{"compound": "HCHO on acac-precovered Rh(111) (1.9 acac/nm²)", "system": "1.57 nm² cell, acac: acetylacetonate", "method": "rev-vdW-DF2", "shortest C–Rh bond length between adsorbate and surface [Å]": 2.08, "shortest O–Rh bond length between adsorbate and surface [Å]": 2.16, "internal C-H bond length of the adsorbate [Å]": 1.10, "internal C-O bond length of the adsorbate [Å]": 1.39}